Calculated properties

According to DFT (PBEsol), a (100) film of Ag3Sn (about 7 Å thick, with Ni for the outermost Ag) (remark: doubtful) has a density of electronic states g(E) within roughly 0.2 eV on either side of the Fermi level of 0.730 states/eV per atom.

At the LDA (VWN) level, a (001) film of Co2CuAl (about 8 Å thick (on the ordered crystal's own axes)) shows a density of electronic states g(E) within roughly 0.2 eV on either side of the Fermi level of 1.137 states/eV per atom, a spin polarization near the Fermi level of -46.10 % and a maximum local spin moment of 1.295 μB.